Computed values

[PET-MAD-S 1.6 (machine-learned potential)] Hg₂BeSSe₂ [P3m1, No. 156]: average volume per atom = 24 Å3/atom
[r²SCAN] CdMg₂O₃ [P3m1, No. 156]: εs = 7
[PBEsol] BaSrCa2O4 [Cmmm]: average high-frequency dielectric constant = 4.025, polarization-averaged long-wavelength refractive index = 2.006
[PET-OMat-S (machine-learned potential)] MnAl₂ [P4/mmm, No. 123], on the lattice of MnGa2 (remark: without LO-TO splitting): highest phonon wavenumber at q = 0 (without LO–TO splitting) = 384 1/cm